Simulation summary

When PtCl(OH)3²⁻ (aq) (singlet, square-planar structure) is calculated with B3LYP-D4/C-PCM with no outer waters, the max. harmonic vib. freq. is 3786 cm-1.

We ran DFT-LDA on wurtzite AlN alloyed with Y at 25% of cation sites, with Y filling contiguous (0001) planes in turn (stress: 0, cell: Al36Y12N48, polarization reversal path: lowest found without constraints, formula units switched: 48) (remark: not checked against measurements) and found that its ferroelectric switching energy barrier is 37.0 meV per formula unit.

When the reaction RhCl(CO)2* → RhCl(CO)* + CO* on Si-terminated MnP-type RhSi(011) (axes b < a < c) precovered with 7.6 I per nm² (supercell area of 1.58 nm²) is calculated with r²SCAN+rVV10//rev-vdW-DF2 (remark: the same calculation in rev-vdW-DF2 missed its lab check on clean surfaces' barriers; the layer rearranges into a higher form than its reference, and a lower one may exist; it binds differently on the clean surface), the ETS(covered) − ETS(clean), both relative to the gas phase is 3.29 eV.

We ran rev-vdW-DF2 on the elementary step Al(CH3)3* + * → Al(CH3)2* + CH3* on Rh(100) (remark: it probably has a faster way to split) and found that its Al–C distance in the transition state, breaking bond is 2.79 angstrom, its transition-state imaginary-mode wavenumber with immobile slab atoms, sign dropped is 53 cm-1 and its net Bader charge of the adsorbate at the transition state is 0.77 e.

We ran r²SCAN ΔSCF on r²SCAN+rVV10 geometries on a surface O atom (bonded to H and 3 Hf; donating an H bond to Cl; 1.1 Å below the adsorbate-free surface's top heavy atom) beside reacted SiMe2Cl2 (split into C2H6ClSi (on Hf and O) and Cl (on Hf)) on hydroxylated (-111) surface of monoclinic HfO2 with 2.3 terminal and 2.3 bridging OH groups per nm² (surface concentration Γ = 0.76 nm⁻²) (remark: its lab check passed, but had no case like this; other products may be lower) and found that its O 1s binding energy (referenced to the vacuum level of the adsorbate-free surface, calibrated to one measured line) is 536.89 eV, its O 1s core-level shift with respect to the substrate line is 1.69 eV, its initial-state contribution to the substrate-referenced oxygen 1s binding-energy shift is 0.85 eV and its ΔBE_final(O 1s) vs. substrate peak is 0.84 eV.

We ran r²SCAN+rVV10 on wurtzite-structure GaN containing 25 at.% strontium and 25 at.% hafnium relative to total cations (stress-free, single Ga24Sr12Hf12N48 special quasirandom structure, lowest-barrier path found without constraints for polarization reversal in 48 formula units) (remark: the saddle is unconfirmed) and found that its transition-state cell volume normalised by the number of cation sites is 28.43 Å³, its transition-state c/a ratio is 1.528 and its calculated E_gap (at the transition state) is 1.36 eV.

When the removal of one surface atom as GeCl(g) on H-terminated Ge(110) (one H per top Ge atom) with 4.4 H per nm² replaced by Cl (1.36 nm² supercell) is calculated with HSE06//r²SCAN+rVV10 (remark: not checked against measurements; an upper bound), the minimum removal energy over the sites sampled, any ligands coming from the surface is 4.12 eV.

When the reaction of the HF2⁻ anion with Ge(OH)F2–SiH3 (model compound for SiGe) that cleaves the Ge–Si linkage in water (associative pathway, 3 additional explicit waters, etchant concentration 1 mol/L) is calculated with LC-ωPBE-D3(BJ)/SMD//B3LYP-D4 (remark: this method missed its lab check; the change with temperature is unreliable; ωB97M-V's barriers for Ge and SiGe are far above those from measured etch rates), the log10 of the pseudo-first-order Eyring rate constant per bond in s⁻¹ at 80 °C and 1 mol/L etchant is -12.6.

We ran PBEsol ΔSCF on HSE06 geometries on an O atom (bonded to 2 Si at 1.66 to 1.67 Å with an angle of 130°; bonded to the added Si; 0.4 Å into the amorphous HfO2 from the SiO2/HfO2 interface nearest the channel's lower face) at Si on Hf's site (charge 0; 1.9 Å into the amorphous HfO2 from the SiO2/HfO2 interface nearest the channel's lower face) in a stack of HfO2/SiO2 on Si(001) (remark: atoms' shifts narrowly missed their lab check; one small model of the interface; includes a wider rearrangement of the stack) and found that its O 1s CLS vs. the same atom with the defect absent is 1.35 eV, its O 1s binding-energy shift excluding final-state screening, vs. the same atom with no defect is 0.93 eV and its contribution of final-state screening to the oxygen 1s XPS shift compared with the same atom without the defect is 0.42 eV.

We ran r²SCAN+rVV10//rev-vdW-DF2 on the dissociation of adsorbed HCOOH into adsorbed COOH and H on Ru(10-15) with 1.8 preadsorbed ethylbenzene molecules per nm² (1.69 nm² cell, PhEt: ethylbenzene) (remark: the same calculation in rev-vdW-DF2 missed its lab check on clean surfaces' barriers; any barrier to entering the layer is left out; the saddle is mainly another motion than the bond's breaking) and found that its apparent activation barrier, referenced to the gas-phase reactant is -1.24 eV.

When a C atom (in C4F6; bonded to 2 C and F) of reacted hexafluorobutadiene (inserted into a surface Ge-Si bond) on dimer-reconstructed Si0.5Ge0.5(100) bearing OH on Si and H on Ge in all dimers, in an alternating left-right pattern along the row (surface concentration Γ = 0.82 nm⁻²) is calculated with r²SCAN on r²SCAN+rVV10 geometries (remark: one random arrangement of the alloy; other products may be lower), the Q_Bader of C (ground state) is 0.77 e.

We ran r²SCAN+rVV10//rev-vdW-DF2 on CH3CCH* → CH3CC* + H* on the Al-terminated NiAl(100) surface (remark: the same calculation in rev-vdW-DF2 missed its lab check) and found that its activation energy from the adsorbed reactant is 1.18 eV and its apparent activation barrier, referenced to the gas-phase reactant is -1.78 eV.

When Cl2 adsorbed on the clean β-Si3N4(0001) surface (adsorbed as the whole molecule, 0.67 per square nanometre) is calculated with r²SCAN+rVV10 (remark: the surface is metastable, as it has a lower form; at best metastable, as a reacted form is lower in r2SCAN+rVV10), the shortest bond from adsorbate Cl to surface Si is 2.33 angstrom and the largest change in Cl–Cl bond distance upon adsorption is 0.155 angstrom.

When Mg on Sc's site next to interstitial H in cubic Sc2O3 in Ia-3 (charge 0, C1 symmetry, local vibrational mode: the highest of 3, mainly a stretch of O-H) is calculated with HSE06 at r²SCAN's lattice (remark: rough, as the stretch pulls hard on its neighbours), the harmonic frequency is 2925 cm-1.

When Hf on Ga's site next to interstitial O in beta-Ga2O3 in C2/m (in its lowest form at each charge) is calculated with DD-r²SCAN (remark: the pair may not be bound; the supercell may bias an open shell's anisotropy; not checked against measurements), the min eig(Pij), elastic dipole tensor, q = +2, EF − E_VBM = 0 (positive for expansion) is 15.7 eV, the middle eigenvalue of the elastic dipole tensor, charge state +2, EF at the valence band maximum (positive for lattice expansion) is 20.6 eV and the largest elastic dipole eigenvalue at charge +2, Fermi energy at the valence-band maximum (positive if the lattice expands) is 22.8 eV.

When gaseous Y(NMe2)2(OH)⁻ (doublet, anion of: bis(dimethylamido)(hydroxo)yttrium) is calculated with ωB97X-D3(BJ), the distance from the yttrium centre to a ligand nitrogen atom is 2.198 angstrom, the internuclear separation R(Y–O) is 2.065 angstrom, the bond angle ∠(N–Y–N) is 106 degrees, the narrowest N–Y–O angle is 109 degrees and the largest N–Y–O bond angle is 112 degrees.

When Mo at the Ir position in IrO2 in P4_2/mnm, tetragonal is calculated with r²SCAN (remark: not checked against measurements), the heat of solution of molybdenum (references: bulk Mo and bulk Ir) is -3.39 eV.

We ran r²SCAN+rVV10 on one triplet O2 molecule in TiSi2O6 glass (at one cell's bottleneck, in a ring of 3 Ti, 3 Si and 6 O atoms, centred 2.09 Å from the nearest atom of the undisturbed glass, closest contact O to O 2.54 Å) (remark: not checked against measurements; a learned potential made the glass; the search can miss sites where the gas takes an electron or reacts) and found that its ETS − E_gas for permeation (TS: highest point of the easiest path through the glass, gas: free-gas reference state) is 0.73 eV, its overall diffusion barrier along the optimal minimum-energy path (MEP) through the glass, referenced to the lowest-energy site is 1.05 eV and its zero-point vibrational energy correction to the permeation barrier height is 0.05 eV.

We ran RPBE//r²SCAN+rVV10 on the reaction O-W(NtBu)2(NMe2)* + H2 → O-WH(NtBu)2* + HNMe2 (co-reactant's ligand exchange; following O-H* + W(NtBu)2(NMe2)2 → O-W(NtBu)2(NMe2)* + HNMe2; the grafted W is bonded to one O of the surface) on α-cristobalite SiO2(101) with a single-silanol density of 4.9 nm⁻² (cell area 1.63 nm²) (remark: r2SCAN+rVV10 missed its lab check on barriers) and found that its E_act (adsorbed reactants → TS) is 1.70 eV, its relative energy of the TS (separated reactants = 0) is 1.70 eV and its ΔE‡_rev (adsorbed products → TS) is 1.40 eV.

When gaseous Mo(N2) (name: (dinitrogen)molybdenum) is calculated with binary-encounter-Bethe (BEB) theory on G0W0 levels//ωB97X-D3(BJ) (remark: not checked against measurements), the electron-impact ionization rate constant (Maxwellian EEDF, Te = 2 eV) is 1.5e-15 m³/s, the electron-impact ionization rate constant (Maxwellian EEDF, Te = 3 eV) is 6.9e-15 m³/s, the electron-impact ionization rate constant (Maxwellian EEDF, Te = 5 eV) is 2.8e-14 m³/s and the electron-impact ionization rate constant (Maxwellian EEDF, Te = 10 eV) is 9.8e-14 m³/s.

When a Co atom (in C3CoNO4; bonded to N, 2 C and O, and to Ir of the surface) of reacted Co(CO)3(NO) (split into C2CoNO3 (on Ir) and CO (on Ir and O)) on p(2×2)-O/Ir(111) (0.25 ML, fcc hollow) (surface concentration Γ = 0.98 nm⁻²) is calculated with RPBE ΔSCF on r²SCAN+rVV10 geometries (remark: not checked against measurements; other products may be lower; less sure for a transition metal in a compound), the ΔBE(Co 2p3/2) vs. Co bonded to N and 3 C in Co(CO)3(NO)(g) (adsorbate-free surface work function added) is -3.17 eV.

When Bi at the In position in InSb is calculated with r²SCAN+rVV10 with HSE06 band edges (remark: a further charge may be stable; this method missed its lab check), the minimum stable charge q_min is 0.00 e.

We ran optB86b-vdW on r²SCAN geometries on Zn migration by the vacancy mechanism in Zr in P63/mmc (on Zr's site, paired with a vacancy of Zr) (remark: the same calculation in r2SCAN missed its lab check on differences between solutes) and found that its activation energy for diffusion including vacancy formation, thermal equilibrium vacancies is 2.96 eV and its Q at fixed vacancy concentration is 0.80 eV.

When the reactant complex (RC) of MoO2Cl2 + CH3C(O)OH → MoO2(CH3C(O)O)Cl + HCl, a gas-phase protolysis (S = 0) is calculated with r²SCAN-D4//ωB97X-D3(BJ) (remark: not checked against measurements), the ΔH_298 with respect to the isolated reactants is -42.4 kJ/mol.

When the gas-phase dissociative ionization e⁻ + LaCl2(SMe) → LaCl2 + SMe⁺ (rearranged) + 2 e⁻ is calculated with ωB97M-V//ωB97X-D3(BJ) (remark: not checked against measurements), the 0 K thermochemical threshold energy is 11.65 eV.

We ran HSE on N on O's site in ZrSiO4 in I41/amd (charge +2, spin 1/2, about C1 symmetry, nucleus: Zr with 8 O at 2.04 to 2.53 Å, 3.43 Å from the atom with the most spin) (remark: a lower, rearranged state exists; the isotropic part lacks core polarization) and found that its ⁹¹Zr anisotropic hyperfine coupling constant b (A∥ = a + 2b) is -1.13 MHz.

When the third transition state in the aqueous cleavage of the Si-Ge bond of SiH(GeH3)2-GeH3 (a cluster model of SiGe) by HF2⁻ with NH4⁺ (3 further explicit waters, etchant at 1 mol/L, its parts already together, associative path; at this point: H transfer) is calculated with B3LYP-D4/C-PCM, the d(Si–Ge) for the bond to the leaving group is 4.057 angstrom and the magnitude of the imaginary frequency ν‡ is 873 cm-1.

We ran RPBE on diffusion of the interstitial N along the coincidence interface of Al-terminated θ-CuAl2(001) with N-terminated WC-type TaN(0001) (coincidence-site match of 3:15 surface cells, θ = 15°, TaN strain 0.1%, -3.7%) (remark: the same calculation in r2SCAN missed its lab check; an idealized interface; some host atoms leave their sites in the lowest form) and found that its E_segr vs the same defect in bulk CuAl2 (<0 = bound) is -0.21 eV.

We ran harmonic transition-state theory on optB88-vdW//rev-vdW-DF2 on the reaction SiH2I2* → SiHI2* + H* on Si-terminated Mo3Si(110) precovered with 8.9 Cl per nm² (1.35 nm² cell) (remark: the same calculation in rev-vdW-DF2 missed its lab check on clean surfaces' barriers; it may split as it lands; the barrier may be too high, as the path starts above the reactants' lowest state; the surface itself rearranges; the layer rearranges into a higher form than its reference, and a lower one may exist) and found that its log10(kf/s⁻¹) at 200 °C is -16.7, its log10(kf/s⁻¹) at 300 °C is -11.7 and its log10(kf/s⁻¹) at 400 °C is -8.2.

We ran TASK on interstitial H near the interface of orthorhombic Hf0.5Zr0.5O2(100) on amorphous Al2O3 (1.4 Å into the orthorhombic Hf0.5Zr0.5O2 from interface 1, bonded to 1 O + 1 Zr at charge +1, bonded to 2 Hf + 1 Zr at charge -2) (remark: one site in one model; the same calculation in HSE06 missed its lab check) and found that its E(+1/-1) − Ev, orthorhombic Hf0.5Zr0.5O2 is 3.40 eV.

We ran DD-r²SCAN on the complex formed by a N monovacancy and Si at the Al position in AlN (spin magnetic moments of 1 and 0 μB in charge states -1 and -2, respectively, metastable in charge state -2) (remark: one charge is never the lowest (negative U); a lower electronic state was found; such barriers missed their lab check, and real ones can be far lower) and found that its classical electron-capture energy barrier from the crossing of the configuration-coordinate curves, initial charge -1 is 0.01 eV and its Marcus barrier for electron capture in charge state -1 is 0.01 eV.

We ran r²SCAN on Co substituting for Si at the coincidence interface of C54 TiSi2(001) with Ti-terminated TiN(111) (one solute atom per 1.38 nm², matched at 7:19 surface cells, rotated by 4.2°, TiN strained by -3.1% and -3.6%, with a the shortest axis and c the longest) (remark: this method missed its lab check; an idealized interface, with no sites tried inside the TiN; may depend strongly on the coverage; the host has moments that may be an artifact; the interface was relaxed in a higher electronic state; the conductor would break within itself first) and found that its change in ideal work of separation per segregant atom, Rice-Wang thermodynamic model, segregant on the TiSi2 fracture surface (negative if embrittling) is -0.36 eV and its change in ideal work of separation per unit area on solute segregation, solute remaining on the TiSi2 surface is -0.04 J/m^2.